Calculated properties

formula	system	method	result
the third intermediate in the aqueous cleavage of the Si-O bond of SiF3-OSi(OH)2F (a cluster model of SiO2) by water	3 further explicit waters, in pure water, associative path; at this point: adduct	B3LYP-D4/C-PCM	d(Si–O) for the bond to the leaving group 1.957 Å
the reactant complex of the gas-phase reaction Hf(CH3O)3Cp + cyclo[OSiH2OSiH2OSiH2] → Hf(OSiH2OSiH2OSiH2OCH3)(CH3O)2Cp	singlet; second reactant: a molecular model of a siloxane ring of three Si; surface modeled: silica	ωB97X-D3(BJ)	distance between the Si and O atoms that become bonded in the reaction 2.11 Å; Mayer bond order of the new Si–O bond made by the reaction 0.33
the first intermediate in the aqueous cleavage of the Si-O bond of SiF2-O in the ring SiF2O(SiH2O) (a cluster model of strained SiO2) by HF2⁻	3 further explicit waters, etchant at 1 mol/L, associative path; at this point: adduct	B3LYP-D4/C-PCM	d(Si–O) for the bond to the leaving group 1.704 Å